We ran AM05 on NSiVW (Pmm2) (remark: doubtful: it includes the strain energy of another functional's geometry) and found that its formation energy is -0.38 eV per atom. When Al$_2$Rh$_2$Y (Fmmm) is calculated with vdW-DF2, the volume is 19.0 Å³ per atom. When quaternary Heusler CoMnNiSn (-1% isotropic strain within the (001) plane) is calculated with MACE-MPA-0 (machine-learned potential), the volume is 13.7 Å³ per atom. When CuSnZr (P6$_3$mc) is calculated with PET-OMat-S (machine-learned potential), the lowest optical phonon at the zone centre (negative if imaginary) is 95.03 cm⁻¹. When HgPb2Cl4 (C2/m) is calculated with rev-vdW-DF2, the volume is 36.5 Å³ per atom. We ran mTASK on Bi$_2$O$_8$ScY (P2) (remark: doubtful) and found that its electron effective mass is 0.51 electron masses. When ordered In$_{0.5}$Al$_{0.5}$P (P-4m2) (+3% isotropic strain within the (100) plane) is calculated with r2SCAN meta-GGA, the energy relative to the unstrained cell is 20.04 meV/atom and the mean in-plane stress, positive in tension is 4.521 GPa. When AsCa$_2$Na$_2$P (P-4m2) is calculated with DFT (PBEsol), the highest zone-centre vibration of the computed cell is 249.1 cm⁻¹ and the energy of mixing from NaCaP and NaCaAs in the F-43m structure is 1.927 meV/atom.